CoPt2Pd2 (space group I4/mmm, tetragonal), external pressure of 15 GPa
functional: LDA
net magnetic moment: 0.55 μB/atom

NdGa2Sb (space group P4/mmm, tetragonal)
functional: PBEsol
net magnetic moment: 0.84 μB/atom